Calculated properties

1. Cu3MoTe4 in P-43m, #215: HSE06 density of states within about 0.4 eV of the Fermi level 0.567 states/eV per atom
2. Nb3TiC2Ge2 in P3m1, neutral C interstitial, 32-atom cell: r2SCAN+SOC density of states within about 0.4 eV of the Fermi level 0.407 states/eV per atom
3. ZnNiRhSc in F-43m, #216, Co-for-Ni substitution, sublattice concentration 1/8: HSEsol (remark: doubtful) density of states within about 0.4 eV of the Fermi level 0.213 states/eV per atom
4. ordered Mg4AuCu2Al0.5Ga0.5 in P2/m, #10: SOGGA density of states within about 0.4 eV of the Fermi level 0.295 states/eV per atom
5. AlCuRhTi in F-43m, #216, Ga-for-Al substitution, sublattice concentration 1/8: HSE06 density of states within about 0.4 eV of the Fermi level 0.558 states/eV per atom
6. V3WTa2C6 in C2/m, #12, neutral Ta antisite on the vanadium site (site 2 of 2), supercell of 24 atoms: rev-vdW-DF2 density of states within about 0.4 eV of the Fermi level 0.428 states/eV per atom
7. MoTiSeTe3 in P-1, #2, neutral interstitial Cu, supercell of 24 atoms: LDA (remark: doubtful: the average over energy may be far from the value at the Fermi level itself, and can even change the other way) density of states within about 0.4 eV of the Fermi level 0.564 states/eV per atom
8. TiWPt2Al4 in Pmm2, In substituting for Al (site 2 of 4), 1 in 16: HSE06 density of states within about 0.4 eV of the Fermi level 0.371 states/eV per atom